Computed values

- CoMg₈ (P6̄2m, hexagonal): PBEsol formation energy per atom 0.1 eV per atom
- ZrTaSn₂Se₈ (P2/m, monoclinic): rVV10 formation energy per atom -0.6 eV per atom
- Y₂Te₃ (yttrium sesquitelluride) (Fddd, orthorhombic): vdW-DF3-opt2 (remark: doubtful: it includes the strain energy of another functional's geometry) formation energy per atom -1.4 eV per atom
- ZrSe2 (R-3m): vdW-DF-cx (remark: doubtful: it includes the strain energy of another functional's geometry) formation energy per atom -1.4 eV per atom